Calculations on intermetallic Mn5Fe (#189) ([11-20]–[1-100] shear strain: +1.12%) with DFT (r2SCAN) (remark: without LO-TO splitting) yield a top zone-centre optical mode of 293 1/cm. With SevenNet-l3i5 (machine-learned potential), we obtain for intermetallic CrSn2 (#180) (remark: not the ground state; without LO-TO splitting) a top zone-centre optical mode of 157 1/cm. Calculations on ordered Mg0.75Cd0.25O (#25) with DFT (PBEsol) (remark: without LO-TO splitting) yield a top zone-centre optical mode of 587 1/cm. With DFT (PBEsol), we obtain for Ba2CdB2O6 (#12) (remark: without LO-TO splitting) a top zone-centre optical mode of 1219 1/cm. With DFT-LDA, we obtain for niobium nitride (NbN) (#221) (constrained to the NbO lattice) (remark: without LO-TO splitting) a top zone-centre optical mode of 567 1/cm. With DFT (r2SCAN), we obtain for magnesium hafnium nitride (MgHfN2) (#166) (under an applied pressure of 10 GPa) (remark: without LO-TO splitting) a top zone-centre optical mode of 699 1/cm. With DFT (r2SCAN), we obtain for LiScSTe (#9) (remark: without LO-TO splitting) a top zone-centre optical mode of 348 1/cm. With DFT-LDA, we obtain for TiRhBi (F-43m) (remark: without LO-TO splitting) a top zone-centre optical mode of 216 1/cm. Calculations on lithium gold telluride (LiAuTe) (#186) with DFT (PBEsol) (remark: without LO-TO splitting) yield a top zone-centre optical mode of 237 1/cm. With hybrid DFT (HSE06), we obtain for intermetallic ZrAl2Mn3 (#123) (remark: without LO-TO splitting) a top zone-centre optical mode of 273 1/cm. With SevenNet-l3i5+D3(BJ) (machine-learned potential), we obtain for cadmium aluminum selenide (Cd2Al2Se5) (#164) (remark: without LO-TO splitting) a top zone-centre optical mode of 452 1/cm. With DFT (PBEsol), we obtain for silver magnesium aluminum telluride (AgMg2AlTe4) (#121) (under an applied pressure of 1.5 GPa) (remark: without LO-TO splitting) a top zone-centre optical mode of 315 1/cm. With DFT (PBEsol), we obtain for niobium nitride (Nb4N5) (#87) ([100] axis strained uniaxially by +1.5%) (remark: without LO-TO splitting) a top zone-centre optical mode of 670 1/cm. With hybrid DFT (HSE06), we obtain for ordered Al0.25In0.75P (#221) (remark: without LO-TO splitting) a top zone-centre optical mode of 294 1/cm. With hybrid DFT (HSE06), we obtain for Ca2CdSi (Fm-3m) (remark: without LO-TO splitting) a top zone-centre optical mode of 188 1/cm. With DFT (r2SCAN), we obtain for intermetallic Ta3Nb4 (#139) (-1.5% biaxial strain parallel to (110)) (remark: without LO-TO splitting) a top zone-centre optical mode of 211 1/cm. With DFT (PBEsol), we obtain for sodium rubidium telluride (NaRbTe) (#189) (remark: without LO-TO splitting) a top zone-centre optical mode of 123 1/cm. Calculations on ICl (#63) with HSE06+D3 (remark: without LO-TO splitting) yield a top zone-centre optical mode of 282 1/cm. With DFT (PBEsol), we obtain for scandium indium aluminum nitride (Sc2InAlN4) (#10) (remark: without LO-TO splitting) a top zone-centre optical mode of 677 1/cm. With DFT (PBEsol), we obtain for palmierite-type Ba3Nb2O8 (-2% biaxial strain parallel to (10-10)) (remark: without LO-TO splitting) a top zone-centre optical mode of 864 1/cm. With DFT (PBEsol), we obtain for In2ZnSiN4 (Pm) (remark: without LO-TO splitting) a top zone-centre optical mode of 800 1/cm. With DFT (PBEsol), we obtain for rock-salt HfC (Fm-3m) (remark: without LO-TO splitting) a top zone-centre optical mode of 451 1/cm. With hybrid DFT (HSE06), we obtain for intermetallic Y2PtNi (#123) (remark: without LO-TO splitting) a top zone-centre optical mode of 199 1/cm. Calculations on intermetallic Mg2Hf2Pd (#139) with HISS (remark: without LO-TO splitting) yield a top zone-centre optical mode of 250 1/cm. With DFT (r2SCAN), we obtain for intermetallic Sc2Au2CdCu (#139) (remark: without LO-TO splitting) a top zone-centre optical mode of 259 1/cm. Calculations on thallium zinc indium chloride (TlZnInCl6) (#149) with PET-MAD-S 1.6 (machine-learned potential) (remark: without LO-TO splitting) yield a top zone-centre optical mode of 280 1/cm. With DFT (PBEsol), we obtain for intermetallic LaNi4In (#216) (remark: without LO-TO splitting) a top zone-centre optical mode of 267 1/cm. Calculations on CoCN2 (#194) with WC (remark: without LO-TO splitting) yield a top zone-centre optical mode of 1926 1/cm. Calculations on Ac2SeSBr2 (#115) ((001) plane strained biaxially by +1.5%, remaining dimensions unchanged) with DFT (PBEsol) (remark: without LO-TO splitting) yield a top zone-centre optical mode of 204 1/cm. With SevenNet-l3i5 (machine-learned potential), we obtain for CuIn3As2S2 (P-4m2) (remark: without LO-TO splitting) a top zone-centre optical mode of 267 1/cm. With DFT (r2SCAN), we obtain for Ag2CdGeSeSTe2 (#8) (remark: without LO-TO splitting) a top zone-centre optical mode of 323 1/cm. Calculations on intermetallic TaIrRhZn (#119) (uniaxial strain ∥ [001]: +1.5%, transverse dimensions constant) with DFT (PBEsol) (remark: without LO-TO splitting) yield a top zone-centre optical mode of 198 1/cm.